At the HSE06@PBE level, Sn2SSe3 (P-3m1) (P-3m1 order with 25% unlike pairs) shows a theoretical band gap of 1.19 eV.
According to PET-OMat-S (machine-learned potential), half-Heusler ScNiSb (F-43m) has a cell volume per atom of 18.9 Å^3/atom.
At the GGA-PBEsol level, LaNbO4 (I41/a) (-3% biaxial strain in the (001) plane) shows an εzz (z normal to the (001) plane) of 2.977 %.
According to BLYP, monoclinic PdPtNi2Si4 (Pm) has a cell volume per atom of 14.8 Å^3/atom.
According to r²SCAN, hexagonal cesium magnesium tribromide (CsMgBr3) (P6_3/mmc) has a static k value of 7.8.
At the GGA-PBE level, tetragonal Nb4FeGe (P4/mcc) shows a heat of formation of -0.21 eV/atom.
At the GGA-PBE level, tetragonal Ni3Cu (I4/mmm) (+3% uniaxial strain along [110]) shows a total magnetic moment per atom of 0.39 μ_B/atom.
According to GGA-PBEsol, rhombohedral PbHgTe2 (R-3m) has a density of electronic states g(E) within roughly 0.2 eV on either side of the Fermi level of 0.353 states/eV per atom and a Fermi-surface average of vF of 7.078 10⁵ m/s.